Computed values

1. KLaTi₂O₆ [I4̄2m]: r2SCAN meta-GGA (remark: doubtful: it includes the strain energy of another functional's geometry) formation energy -3.35 eV/atom
2. ordered KTa₀.₅Nb₀.₅O₃ [P4/mmm]: mBJ calculated smallest direct gap 2.821 eV